Compound & Symmetry & Case & Functional & Remark & Surface energy [J/m²] \\
\hline
tetragonal Cs$_2$TeI$_4$(101) surface & I4/mmm & 19.3 Å film & SevenNet-l3i5 (machine-learned potential) & - & 0.0 \\
tetragonal Nb$_5$Ru(110) surface & P4/mmm & 9.1 Å film & hybrid DFT (HSE06) & doubtful: it includes the strain energy of another functional's geometry & 2.5 \\